First-principles data

| compound | space group | system | method | site-to-site spread in ¹¹⁹Sn isomer shift (δ_max − δ_min) [mm/s] | ¹¹⁹Sn quadrupole splitting [mm/s] |
|---|---|---|---|---|---|
| Cu2SnS4 | R-3m | element: Sn | r2SCAN meta-GGA | 0.00 | 0.08 |